Simulation summary

Q: What does DFT-r2SCAN give for Si_Al defect near the interface between amorphous Al2O3 and the amorphous InGa3Zn2O8 beneath it (1.2 Å from interface 2 in a-Al2O3, coordinated by 4 O) (remark: one site in one model; shallow levels aren't counted)?
A: The stable charge q between the valence and conduction band edges of a-InGa3Zn2O8 is 1 e.